Within HSE06, MgO3V (Cmcm) is found to have a theoretical gap between filled and empty levels of 4.025 eV and a largest spin moment on one atom of 0.793 μB.
Within PBEsol, a neutral Pt monovacancy (next to 3 Al and 6 U) in AlPtU (P-62m) (27-atom cell) is found to have a mean outward shift of the defect site's first shell of neighbours of -0.261 Å and a largest shift of a host atom of 0.521 Å.
Within RS-DDH, Mg2AgGaSe2S2 (Fmm2) is found to have a median energy of the optical transitions of 7.303 eV.
AgPd5Zn4 (P4/mmm) was studied in r2SCAN, where its lattice constant a equals 2.914 Å and its lattice constant c equals 16.89 Å.